First-principles data

HSE03 run on WC-type molybdenum phosphide, +3% (11-20) biaxial strain, out-of-plane dimension fixed finished: density of states within about 0.2 eV of the Fermi energy = 0.335 states/eV per atom, average band velocity magnitude at E_F = 7.008 10⁵ m/s, strain energy = 47.05 meV atom⁻¹, ⟨σ_∥⟩ (tension positive) = 16.61 GPa
r²SCAN run on Ba2NSbSr [P4/mmm], lattice fixed to that of Ba2SrNBi finished: avg. NN distance r_NN = 2.928 Å, mean Sb-site bond distance (CN = 12) = 3.854 Å